First-principles data

formula, symmetry, case, theory, remark, result
monoclinic Ru₃RhCo₂Al₆, Cm, "-3.6% biaxial strain in the (001) plane, other dimensions held", PBE, doubtful, density of states within about 0.4 eV of the Fermi level 0.438 states/eV per atom
trigonal lanthanum indate, P3m1, -, PBE, -, calculated band gap 1.59 eV
cubic CdZnIn₄O₈, F4̄3m, at 20 GPa, r²SCAN, -, lattice constant a 8.780 Å; density 7.507 g/cm³; mean distance to the nearest neighbour 2.048 Å
monoclinic HfMo₂SnS₈, C2/m, -, PBEsol, -, calculated band gap 0.00 eV